Si, carbon–tellurium defect pair (CSi–TeSi), charge +1, C3v symmetry, atom: the defect's C, with 3 Si as neighbours
functional: r²SCAN
Einstein wavenumber ν̃_E in the stiffest direction with the remaining atoms held fixed: 647 1/cm
second-highest vibrational wavenumber from the single-atom partial Hessian (all other atoms frozen): 641 1/cm
single-atom vibrational frequency in the softest direction with all other atoms frozen: 342 1/cm

HfO2 (Pca21), Al on Hf's site next to Si on Hf's site, charge -3, C1 symmetry, atom: the defect's Al, with 6 O as neighbours
functional: r²SCAN
Einstein wavenumber ν̃_E in the stiffest direction with the remaining atoms held fixed: 518 1/cm
second-highest vibrational wavenumber from the single-atom partial Hessian (all other atoms frozen): 369 1/cm
single-atom vibrational frequency in the softest direction with all other atoms frozen: 327 1/cm

alpha-quartz SiO2 (P3221), Al on Si's site next to S on O's site, charge 0, C1 symmetry, atom: the defect's Al, with 3 O and 1 S as neighbours
functional: HSE06 at r2SCAN's lattice
Einstein wavenumber ν̃_E in the stiffest direction with the remaining atoms held fixed: 643 1/cm